Formula & Symmetry & System & Method & Remark & Result \\
\hline
Ag$_{4}$Cu & P4/mmm & (110) face, 8.0 Å thin film & HSE06 & doubtful & electronic density of states near the Fermi level (within about 0.2 eV) 0.228 states/eV per atom \\
Y$_{2}$ScRh$_{3}$ & P4/mmm & (101) face, 9.4 Å thin film & r2SCAN & doubtful & electronic density of states near the Fermi level (within about 0.2 eV) 0.525 states/eV per atom \\
Ga2Al3O8 & C2/m & (100) surface, 9.0 Å film & PBEsol & - & electronic density of states near the Fermi level (within about 0.2 eV) 0.607 states/eV per atom \\
HfFeGe & P4/nmm & (100) face, 9.6 Å thin film & PBEsol & - & electronic density of states near the Fermi level (within about 0.2 eV) 0.793 states/eV per atom; spin polarization P close to the Fermi level -15.89 %; maximum local spin moment 1.560 μB \\
Ti$_{6}$CSb$_{2}$ & Fm$\bar{3}$m & - & LDA & - & electronic density of states near the Fermi level (within about 0.2 eV) 1.040 states/eV per atom \\
TaWCr2 & Fm-3m & (110) surface, 4.3 Å film & r2SCAN & - & electronic density of states near the Fermi level (within about 0.2 eV) 1.179 states/eV per atom \\
BaPtAl$_{2}$ & Cmcm & (001) face, 3.7 Å thin film & rev-vdW-DF2 & - & electronic density of states near the Fermi level (within about 0.2 eV) 0.820 states/eV per atom \\
GaSn$_{2}$Sb & I$\bar{4}$2d & (110) face, 4.5 Å thin film & PBEsol & - & electronic density of states near the Fermi level (within about 0.2 eV) 0.383 states/eV per atom \\
Ti5Mo & P-1 & (001) surface, 6.6 Å film & HSE06 & - & electronic density of states near the Fermi level (within about 0.2 eV) 1.139 states/eV per atom \\
Sc$_{4}$Ag$_{2}$CuAl & R$\bar{3}$m & (11$\bar{2}$0) face, 4.7 Å thin film & HSE06 & - & electronic density of states near the Fermi level (within about 0.2 eV) 0.810 states/eV per atom \\
NbPd$_{8}$ & I4/mmm & (100) face, 16.5 Å thin film & PBEsol & - & electronic density of states near the Fermi level (within about 0.2 eV) 0.948 states/eV per atom \\
V$_{2}$W & P6$_{3}$/mmc & (10$\bar{1}$0) face, 8.5 Å thin film & HSE12 & - & electronic density of states near the Fermi level (within about 0.2 eV) 0.474 states/eV per atom \\
Fe$_{5}$Ir & Cmmm & - & HSE06 & - & electronic density of states near the Fermi level (within about 0.2 eV) 0.322 states/eV per atom; spin polarization P close to the Fermi level -41.42 %; maximum local spin moment 3.062 μB \\
OsOF$_{3}$ & Cmcm & isolated sheet, number of layers: 1 & r2SCAN+D3(BJ) & doubtful: the average over energy may be far from the value at the Fermi level itself, and can even change the other way & electronic density of states near the Fermi level (within about 0.2 eV) 0.163 states/eV per atom \\
MgYPt$_{4}$Al$_{2}$ & R$\bar{3}$m & (11$\bar{2}$0) face, 4.3 Å thin film & PBEsol & doubtful & electronic density of states near the Fermi level (within about 0.2 eV) 0.406 states/eV per atom \\
MoIr$_{2}$ & I4$_{1}$/amd & (001) face, 17.3 Å thin film & r2SCAN & - & electronic density of states near the Fermi level (within about 0.2 eV) 0.704 states/eV per atom \\